DFT results

Compound, Space group, Theory, Result
Nb5Co, Cmmm, r2SCAN, electric field gradient Vzz at Co 3.46 ×10²¹ V/m²; η of the EFG at Co 0.41; abs(CQ) for Co 35.2 MHz; highest nuclear quadrupole resonance frequency of cobalt 7.41 MHz
Li3MnO4, Pmn2_1, r2SCAN+U, electric field gradient Vzz at Mn 0.32 ×10²¹ V/m²; η of the EFG at Mn 0.02; abs(CQ) for Mn 2.56 MHz; highest nuclear quadrupole resonance frequency of manganese 0.769 MHz
FeGa2GeO6, C2/c, r2SCAN+U, electric field gradient Vzz at Fe 16.9 ×10²¹ V/m²; η of the EFG at Fe 0.13; electric field gradient Vzz at Ga -5.57 ×10²¹ V/m²; η of the EFG at Ga 0.82; abs(CQ) for Ga 23.0 MHz; highest nuclear quadrupole resonance frequency of gallium 12.7 MHz
Nb3Rh4Pd, Pmma, r2SCAN, electric field gradient Vzz at Pd -5.77 ×10²¹ V/m²; η of the EFG at Pd 0.28; abs(CQ) for Pd 92.1 MHz; highest nuclear quadrupole resonance frequency of palladium 27.2 MHz